First-principles data

compound	space group	functional	remark	formation energy referenced to the Fm$\bar{3}$m phases of Cs$_{2}$SiF$_{6}$ and Cs$_{2}$SiCl$_{6}$ [meV atom⁻¹]
Cs$_{2}$SiCl$_{2}$F$_{4}$	I4/mmm	DFT-PBEsol	doubtful: the cell and its end members may not have kept one structure	9.773